Compound & Space group & System & Theory & Remark & Result & experiment \\
\hline
the reaction Mo(NH2)Br2* → Mo(HBr)(NH)Br* on Mo/N-terminated β-Mo2N(001) & - & - & optB88-vdW//rev-vdW-DF2 & the same calculation in rev-vdW-DF2 missed its lab check; only an estimate, as no saddle converged & activation barrier from the adsorbed reactant 2.15 eV & - \\
O + Zn system (two neutral atoms in free space) & - & lowest electronic state found, spin-unrestricted & scalar-relativistic r²SCAN & - & net number of unpaired spins (0.4 Å apart) 0.00; net number of unpaired spins (0.45 Å apart) 0.00; net number of unpaired spins (0.5 Å apart) 0.00; net number of unpaired spins (0.6 Å apart) 0.00; net number of unpaired spins (0.7 Å apart) 0.00; net number of unpaired spins (0.8 Å apart) 0.00 & - \\
RhSi (rhodium silicide) & Pnma & B_i, most stable site, B next to 4 Si and 5 Rh, B taken from B2H6 with release of H2 & DFT-r2SCAN & not checked against measurements & solution energy (without zero-point energy) 1.54 eV; solution energy (with zero-point energy) 1.19 eV & - \\
isolated N atom on a suspended pristine bilayer of hexagonal SiO2 & - & at its deepest site & r²SCAN+rVV10 & a lower state that displaces an atom of the sheet isn't counted & distance from the sheet's mid-plane 0.05 Å; Bader charge of N -0.04 e; magnetic moment in the PAW sphere of N 2.05 μB; shortest distance from the guest N to the sheet's O 3.04 Å; shortest distance from the guest N to the sheet's Si 3.40 Å; largest displacement of an atom of the sheet 0.02 Å & - \\
N_O in a-InGaZnO4 & - & at an O site originally bonded to Ga at 1.84 Å, Ga at 1.88 Å, Zn at 2.03 Å & DD-PBE0 & a learned potential made the glass; not checked against measurements, and a related check on crystals missed; a single hole may be bound too weakly; one site in one model & transition level below conduction band (+1/0) 1.29 eV; transition level below conduction band (0/-1) 1.31 eV; transition level above valence band (+1/0) 2.22 eV; transition level above valence band (0/-1) 2.20 eV & - \\
Al3Lu & Pm-3m & Al on Lu's site paired with one Lu vacancy & RPBE & not checked against measurements & binding energy (positive if they attract) (Lu vacancy and Al on Lu's site) 0.02 eV & - \\
CH3I* → CH3* + I* on Ir(111) & - & - & harmonic transition-state theory on r²SCAN+rVV10//rev-vdW-DF2 & the same calculation in rev-vdW-DF2 missed its lab check on barriers & log10 of the forward rate constant in s⁻¹ (200 °C) 8.0; log10 of the forward rate constant in s⁻¹ (300 °C) 8.9; log10 of the forward rate constant in s⁻¹ (400 °C) 9.5; log10 of the backward rate constant in s⁻¹ (300 °C, per site at unit coverages) -4.7; log10 of the reaction probability per collision from the gas (300 °C) 0.0 & - \\
cyclo[C(CC)CCHCCHCH] adsorbed on Ru(10-11) & - & - & rev-vdW-DF2 & - & net Bader charge on the adsorbate -1.44 e; work function change on adsorption (one adsorbate per 0.93 nm²) -0.46 eV; highest harmonic wavenumber of the adsorbate 3072 cm-1 & - \\
Cu on Ti's site in amorphous Ti47N33O20 & - & mean over sites & PBEsol on r²SCAN geometries & not checked against measurements; a learned potential made the glass; only 2 sites gave a value; sites were chosen for an easy hop of the host's atom & binding energy to a neighbouring Ti vacancy (positive if they attract) 0.06 eV & - \\
Mo & Im-3m & randomly distributed H interstitials, 6.0 per 100 lattice sites & DFT-PBEsol & - & root-mean-square displacement of the atoms from their lattice sites 0.04 Å; largest principal strain against the perfect crystal at equal volume (in any cell, uncertain by up to 2 points) 0.2 %; mean number of Mo neighbors of an interstitial 4 & - \\
GaN(0001) with 5.7 × 10¹⁴ HF/cm² adsorbed on an initial termination of 75% Ga–OH and 25% Ga–H2O & - & removal of one surface atom as NH3(g), 1.05 nm² cell & RPBE//r²SCAN+rVV10 & not checked against measurements; a rebuilt layer, which a real surface needn't reach; an upper bound; the polar slab has an unscreened field; the starting surface has a lower form & removal energy (at the easiest site found, with any ligands taken from the surface) 1.13 eV & - \\
an antiparallel bilayer of ZrSe2 sliding from AbC AcB to AbC BaC stacking & - & sites lettered from the bottom, anions in capitals & optB86b-vdW & not checked against measurements & lattice constant (fixed at the lone layer's) 3.763 Å; change in the electrostatic potential step (vacuum above minus below) -176.9 mV; switchable 2D polarization (half the magnitude of the change in the vertical dipole per area) 0.783 pC/m; 2D elastic constant C11 of one layer 67.9 N/m; 2D elastic constant C12 of one layer 13.0 N/m & - \\
hydrogenated amorphous silicon carbonitride (SiCN:H) with 39% H (modelled as Si36N22C28H54) & - & reaction Si-C + H2S → Si-SH + H-C of one molecule with one Si-C bond, at one 1.84 Å bond picked as typical, with the attacked Si bonded to 2 N and 2 C, and the leaving C to 2 H and 2 Si at angles of 106°, 113° and 114° to the bond, at the transition state & r²SCAN+rVV10 & the glass is a bond-switching model & imaginary wavenumber with the rest of the glass held still 273 cm-1; distance from the attacked Si to the leaving C 2.18 Å; distance from the attacked Si to the molecule's S 2.79 Å; distance from the molecule's S to the transferred H 1.94 Å; distance from the leaving C to the transferred H 1.22 Å & - \\
CHCHC(O)CHCCHC* → CCHCCHCO* + C2H2* on Ni(111) & - & - & optB88-vdW//rev-vdW-DF2 & not checked against measurements & reaction energy (each species adsorbed separately) -0.34 eV & - \\
hydroxylated monoclinic ZrO2(-111), with 4.5 bridging OH per nm² & - & N atom (in C6H18HfN3; bonded to 2 C and Hf, and to Zr of the surface; one of 2 alike) of the adsorbed product of the step O-H* + Hf(NMe2)4 → O-Hf(NMe2)3* + HNMe2, coverage 0.75 per nm² & PBEsol ΔSCF on r²SCAN+rVV10 geometries & its lab check passed, but had no case like this; the product may have lower forms & core-level N 1s binding energy (from the vacuum level of the adsorbate-free surface, calibrated to one measured line) 402.83 eV & - \\
tungsten cluster containing 4 atoms, supported on titanium(0001) & - & lowest form found, unreacted with the surface & DFT-PBEsol & the same calculation in r2SCAN+rVV10 missed its lab check; includes a change of the slab's own moment; rests on an intact structure that is metastable against reacting with the surface; the program warned about an electronic state; the slab's magnetism may be an artefact & energy to detach one atom as an isolated adatom 1.28 eV & - \\
amorphous Al2O3 with 7.2 OH per nm² & - & reaction C5H10F3OSi* + H* → C5H11F3OSi at a full inhibitor layer of (dimethylamino)dimethyl(3,3,3-trifluoropropyl)silane (bound by SiMe2(C2H4CF3)(NMe2) + H* → SiC5H10F3* + C2H7N; 1.8 per nm²), 1.11 nm² cell & transition-state theory on HSE06-D3(BJ)//r²SCAN+rVV10 & r2SCAN+rVV10 missed its lab check on layers' densities and losses; one patch of a glass that a learned potential made; the slab has a lower form & log10 of the net rate per site in s⁻¹, ignoring competing reactions (150 °C) -9.2; log10 of the net rate per site in s⁻¹, ignoring competing reactions (250 °C) -3.7; log10 of the net rate per site in s⁻¹, ignoring competing reactions (350 °C) -0.1; log10 of the net rate per site in s⁻¹, ignoring competing reactions (450 °C) 2.6 & - \\
Ca2MgPt2 intermetallic & Immm & - & TASK & not checked against measurements & Fermi surface area summed over both spins 20.9 Å⁻²; mean Fermi velocity 8.19 ×10⁵ m/s; density of states at the Fermi level 0.381 states/(eV atom) & - \\
rutile TiO2 with 1 Ti replaced by Sn in a supercell of 8 formula units & - & (101) film clamped to the lattice of SnO2, space group P1, the ideal rutile cell's axes, single domain at 0 K and fixed strain & DFT (LDA) & the same calculation in r2SCAN+rVV10 missed its lab check; for one orientation of the dopants; the cell is polar, so this may be a frozen ferroelectric's response; undoped rutile TiO2 comes out much too soft & permittivity between fields of ±1 MV/cm (normal to the film) 106; polarization induced by 1 MV/cm (normal to the film, in the stiffer sense) 9.31 μC/cm²; energy density stored at 1 MV/cm (normal to the film, in the stiffer sense) 4.60 J/cm³ & - \\
hydroxylated monoclinic HfO2(001) surface (7.6 bridging OH/nm²) & - & Hf atom (in Cl3Hf; bonded to 3 Cl, and to 3 O of the surface) of the adsorbed product of the step O-H* + HfCl4 → O-HfCl3* + HCl, coverage 0.95 per nm² & r²SCAN+rVV10 & the product may have lower forms & shortest bond length Hf-Cl 2.38 Å; longest bond length Hf-Cl 2.42 Å; shortest bond length Hf-O (to the surface) 2.09 Å; longest bond length Hf-O (to the surface) 2.14 Å; height above the adsorbate-free surface's top heavy atom 1.1 Å & - \\
electron-impact ion-pair formation from gas-phase Si2H5Cl giving SiH3SiHCl⁺ and H⁻ & - & parent molecule: chlorodisilane & B2GP-PLYP-D3(BJ)//ωB97X-D3(BJ) & not checked against measurements & thermochemical threshold energy at 0 K 10.49 eV & - \\
bond cleavage in isolated W(NH2)2⁻ giving W(NH2)⁻ + NH2 & - & - & ωB97M-V//ωB97X-D3(BJ) & not checked against measurements & dissociation energy at 0 K 4.15 eV & - \\
fcc Cu(001) / Si-terminated fluorite CoSi2(001) junction & - & listed from the bottom up, matched at 9:4 surface cells, strained by up to 0.5%, close-packed rows parallel & DFT-r2SCAN & an idealized interface; a lower structure may exist & net Bader charge per area of the lower Cu -0.8 e/nm²; net Bader charge per area of the upper CoSi2 0.8 e/nm² & - \\
charge-compensated Ba-doped tetragonal ZrO2 (P42/nmc) with Ba on 6.25% of cation sites and vacancies on 3.12% of O sites & - & stress-free, one quasi-random Zr30Ba2O62 cell & DFT-HSE06 & the same calculation in r2SCAN+rVV10 missed its lab check; the tetragonal cell is distorted, and is tetragonal only on average & mean static permittivity (at fixed strain) 36.8; lowest principal static permittivity (at fixed strain) 25.9; middle principal static permittivity (at fixed strain) 38.2; highest principal static permittivity (at fixed strain) 46.4 & - \\
single Zr-for-Al substitution 4.9 Å under the mixed Al–Sc termination of Al3Sc(111) & - & - & rev-vdW-DF2 & this method missed its lab check on pure metals & substitution energy (Zr taken from solid Zr, Al returned to solid Al) 1.09 eV & - \\
carbon-doped oxide (SiCOH) with two CH3 for every three Si (amorphous Si27C18O45H54 model) & - & one NH3 molecule, at one cell's bottleneck, centred 1.89 Å from the nearest atom of the undisturbed glass, closest contact H to H 1.87 Å & rev-vdW-DF2 on r²SCAN+rVV10 geometries & not checked against measurements; the glass is a bond-switching model; a lower path may be missing & barrier to permeation (highest point of the easiest path through the glass, relative to the free gas) 0.48 eV; barrier to diffusion (highest point of the easiest path through the glass, relative to the lowest site) 0.79 eV & - \\
RuAl intermetallic & Pm-3m & - & DFT-r2SCAN & - & bulk modulus 220 GPa & bulk modulus = 208 GPa \\
NH2/NH-terminated amorphous Si3N4 (4.3 NH2/nm², 4.3 NH/nm²) & - & reaction N-H* + Hf(OiPr)4 → N-Hf(OiPr)3* + iPrOH (Hf(OiPr)4 = tetraisopropoxohafnium) at a full inhibitor layer of acetylacetone (enol) (bound by Hacac + NH2* → C5H7O2* + NH3; 3.4 per nm²), less one molecule per cell,, 1.16 nm² cell & ωB97M-V//r²SCAN+rVV10 & not checked against measurements; from a constrained structure, not a true saddle; its edge-sharing tetrahedra may be unusually reactive; one patch of a glass that a learned potential made; the slab has a lower form & transition-state energy (relative to the separated reactants) 1.09 eV; shift of the transition-state energy by the inhibitor (inhibited less uninhibited surface, each at its best site) 2.31 eV & - \\
appearance of F⁺ from gaseous IF6 under electron impact (co-products: IF5 + 2 e⁻) & - & - & PBE0-D3(BJ)//ωB97X-D3(BJ) & not checked against measurements & thermochemical threshold energy at 0 K 18.57 eV & - \\
AlN & P63mc & ordered alloy with Sc on 1 of 8 Al sites, wurtzite structure, neutral Al7ScN8 cell of symmetry P3m1, in tension along [0001], other stresses relaxed & DFT-r2SCAN & - & shortest Al-N distance (among the unstrained crystal's neighbours, at the highest stress) 1.89 Å; longest Al-N distance (among the unstrained crystal's neighbours, at the highest stress) 2.38 Å; shortest Sc-N distance (among the unstrained crystal's neighbours, at the highest stress) 2.06 Å; longest Sc-N distance (among the unstrained crystal's neighbours, at the highest stress) 2.28 Å & - \\
MoO2Cl2 on clean Pd(111) & - & coverage 0.95 per nm², intact & vdW-DF2 & at best metastable, as a reacted form is lower in r2SCAN+rVV10 & shortest bond from adsorbate Mo to surface Pd 2.69 Å & - \\
dissociative electron capture by gaseous MnS2 to give MnS + S⁻ & - & - & CCSD(T)//ωB97X-D3(BJ) & not checked against measurements & thermochemical threshold energy at 0 K 0.79 eV & - \\